First-principles data

| crystal | symmetry | system | theory | remark | result |
|---|---|---|---|---|---|
| PuIn3 | P4/mmm | +2.4% biaxial strain in the (001) plane | HSE06 | not the ground state | calculated band gap Eg 0.00 eV |
| CrB-type manganese monoboride | - | - | PBEsol+SOC | - | DOS within ~0.2 eV of EF 0.609 states/eV per atom; largest single-site spin moment (m_max) 1.713 μB; largest magnitude of the atomic orbital moment μL 0.013 μB |
| Ba4Zr3Te10 | I4/mmm | - | MACE-MPA-0 (machine-learned potential) | - | lowest optical phonon frequency at Γ (imaginary shown as negative) -33.45 1/cm |
| CrRu5 | Cmmm | - | PBEsol | - | enthalpy of formation 0.12 eV per atom |
| Cs2MgCoAg2S4 | C222 | - | HSE06 | - | enthalpy of formation -1.00 eV per atom |
| Pb3Cd2Se2Te3 | R3m | - | r2SCAN | - | effective mass of electrons 0.17 m_0 |
| Co2Ag3Al3 | P4/mmm | pressure: 7.5 GPa | LDA | - | total magnetic moment per atom 0.04 μB/atom |
| Hf2TaV3C4 | P-3m1 | on the lattice of Ti2TaV3C4 | optB88-vdW+SOC | - | total magnetic moment per atom 0.17 μB/atom |
| hafnium germanate (HfGeO4) | P-4m2 | - | GW (G0W0 from PBE) | - | calculated lowest direct bandgap 2.517 eV |
| CaSnTeO6 | P312 | - | PBEsol | - | effective mass of electrons 0.41 m_0 |
| Ni2PdAuSn2 | P4/nmm | - | PBEsol | - | enthalpy of formation -0.23 eV per atom |
| K2TiPoO6 | Fm-3m | - | HSE06 | doubtful | harmonic mean of the directional hole effective masses 1.243 m_0 |
| Ta2VSiC4 | P3m1 | - | r2SCAN | - | mass density 8.185 g/cm3; nearest-neighbor distance averaged over all atoms 1.979 Å; length of lattice vector a 3.244 Å; c-axis lattice parameter 10.88 Å; average of the 4 shortest interatomic distances from the V site 1.975 Å |
| ordered Mg0.5Zn1.5MnSSe2 | Cm | lattice parameters set to MgZn3Cd2S2Se4 values | HSE06 | - | largest single-site spin moment (m_max) 4.510 μB |
| NaAu3TiTe4 | P-43m | - | HSE06 | doubtful: it includes the strain energy of another functional's geometry | enthalpy of formation -0.52 eV per atom |
| ordered In0.25Ga0.75TlSe2 | P3m1 | +1% biaxial (0001) strain at constant perpendicular cell length | r2SCAN+D3(BJ) | - | nearest-neighbor distance averaged over all atoms 2.613 Å; shortest In–neighbor distance in the first coordination shell 2.633 Å; distance from In to its farthest first-shell neighbor 2.792 Å |